SevenNet-0 (machine-learned potential) gives awaruite (Ni3Fe) a B0 of 174 GPa.
HSE06@PBE gives SnSiO4 (space group P2, no. 3) (+1% (001) biaxial strain) a calculated smallest direct gap of 4.438 eV.
SevenNet-l3i5 (machine-learned potential) predicts that infinite-layer CaCoO2 (space group P4/mmm, no. 123) (-0.8% uniaxial deformation along [100]) has a mean atomic volume of 12.2 A^3/atom.
PBE gives a sheet of NbSe2 (+2% uniaxial strain along a shortest lattice vector) an average distance from each atom to its closest neighbor of 2.613 Å, a thickness excluding van der Waals radii of 3.318 Å, a shortest bond length from Se to its first coordination sphere of 2.613 Å, a distance from selenium to the furthest atom in its first coordination sphere of 2.622 Å and an in-plane transverse strain of -0.363 %.